DFT results

We ran MGGAC on monoclinic Cl4 Mg1 Mn1 [P2/m] (remark: doubtful) and found that its directional harmonic mean hole mass ⟨1/mh*⟩⁻¹ is 1.900 mₑ.
We ran LMBJ on orthorhombic B3 Ba2 N6 Na1 Sr2 [Fmmm] (lattice fixed to that of NaSr2Pb2B3N6) (remark: doubtful) and found that its directional harmonic mean hole mass ⟨1/mh*⟩⁻¹ is 0.812 mₑ.
When CoAsO4 [P2/m] is calculated with DFT-PBEsol, the directional harmonic mean hole mass ⟨1/mh*⟩⁻¹ is 4.147 mₑ.
When InSc3N4 [Imm2] is calculated with DFT-r2SCAN, the directional harmonic mean hole mass ⟨1/mh*⟩⁻¹ is 0.504 mₑ, the Voigt–Reuss–Hill shear modulus is 67.68 GPa, the Hill-averaged Young's modulus is 178.7 GPa, the Poisson's ratio νH in the Hill approximation is 0.320 and the longitudinal acoustic velocity (polycrystalline average) is 7.459 km s⁻¹.